{"compound": "monoclinic Co3Mn", "space_group": "P2/m", "method": "PBE", "formation energy from the elements [eV atom⁻¹]": 0.1}
{"compound": "cubic LiMn", "space_group": "Pm-3m", "method": "PBE", "formation energy from the elements [eV atom⁻¹]": 0.5}
{"compound": "trigonal Ge2Si3C3Sn2", "space_group": "P3m1", "method": "rev-vdW-DF2", "formation energy from the elements [eV atom⁻¹]": 0.3}
{"compound": "rhombohedral GaFeCa3O6", "space_group": "R-3c", "method": "PBE+U", "formation energy from the elements [eV atom⁻¹]": -2.7}
{"compound": "Sn2W2MoS10", "system": "sheet", "method": "r²SCAN", "formation energy from the elements [eV atom⁻¹]": -0.5}
{"compound": "1T-PdSe2", "space_group": "P-3m1", "method": "PET-OMat-S (machine-learned potential)", "remark": "doubtful: it includes the strain energy of another functional's geometry", "formation energy from the elements [eV atom⁻¹]": -0.3}
{"compound": "trigonal AlGaInAs3", "space_group": "P3m1", "method": "PET-OMat-S (machine-learned potential)", "formation energy from the elements [eV atom⁻¹]": -0.3}
{"compound": "BAlAsSb", "space_group": "R3m", "method": "PBE+D3", "formation energy from the elements [eV atom⁻¹]": 0.0}